Calculated properties

CuPt-ordered In2AsP (R3m), P on As's site, in the growth that favours it most by r2SCAN+rVV10 with HSE06 band edges => formation energy with Fermi level in mid gap 0.14 eV
1T-titanium disulphide, native titanium interstitial, in the growth that favours it most by r2SCAN+rVV10 with HSE06 band edges (remark: further charges may be stable; Its formation energy is below zero at every Fermi level, so either the crystal takes up this defect in bulk, or a competing phase that would limit it isn't listed) => formation energy with Fermi level in mid gap -1.71 eV
Cd3BeTe4 (P-43m), nitrogen-on-tellurium substitution, in the growth that favours it most by r2SCAN+rVV10 with HSE06 band edges => formation energy with Fermi level in mid gap 3.50 eV
BaSn2O3 (C2/c), N on O's site, site 4e at 0 0.63 0.25, in the growth that favours it most by r2SCAN with HSE06 band edges (remark: further charges may be stable) => formation energy with Fermi level in mid gap 1.77 eV